| compound | space group | case | method | largest shift of a host atom [Å] |
|---|---|---|---|---|
| Ge11Si | #115 | neutral Ge(i), 24-atom cell | r2SCAN meta-GGA | 1.441 |